| Crystal | System | Method | Remark | Result |
|---|---|---|---|---|
| gaseous Ti(C5Me5)(OMe) | name: methoxo(pentamethylcyclopentadienyl)titanium | ωB97M-V//ωB97X-D3(BJ) | a ground state's spin is unsure; more diffuse functions might bind the anion more | Ti 4s character of the added electron's orbital in the geometry-optimised anion 47 %; Ti 3d character of the added electron's orbital in the geometry-optimised anion 29 %; contribution from outside the free atoms' occupied shells to the extra electron's orbital in the optimised anion 16 %; r_rms (added-electron orbital, anion at its optimized geometry) 3.2 Å |
| gaseous TiOF | name: fluorooxotitanium | ωB97M-V//ωB97X-D3(BJ) | a ground state's spin is unsure | Ti 4s character of the added electron's orbital in the geometry-optimised anion 62 %; Ti 3d character of the added electron's orbital in the geometry-optimised anion 14 %; contribution from outside the free atoms' occupied shells to the extra electron's orbital in the optimised anion 20 %; r_rms (added-electron orbital, anion at its optimized geometry) 2.2 Å |
| gaseous Ti(OtBu) | name: (tert-butoxo)titanium | ωB97M-V//ωB97X-D3(BJ) | - | Ti 4s character of the added electron's orbital in the geometry-optimised anion 78 %; contribution from outside the free atoms' occupied shells to the extra electron's orbital in the optimised anion 17 %; r_rms (added-electron orbital, anion at its optimized geometry) 2.7 Å |
| gaseous TiF2(NH3) | name: amminedifluorotitanium | ωB97M-V//ωB97X-D3(BJ) | spin-contaminated | Ti 4s character of the added electron's orbital in the geometry-optimised anion 20 %; H 1s character of the added electron's orbital in the geometry-optimised anion 12 %; N 2s character of the added electron's orbital in the geometry-optimised anion 7 %; contribution from outside the free atoms' occupied shells to the extra electron's orbital in the optimised anion 59 %; r_rms (added-electron orbital, anion at its optimized geometry) 3.9 Å |